compound & symmetry & case & method & calculated direct gap E_g,dir [eV] & observed \\
\hline
Mg2Zn3O5 & Imm2 & -1.5% biaxial strain in the (010) plane & r2SCAN & 1.950 & Zn0.6Mg0.4O (alloy, wurtzite, P63mc): optical gap = 4.35 eV (film, 298 K, approximate, excitonic absorption edge, barrier layers, optical transmittance) \\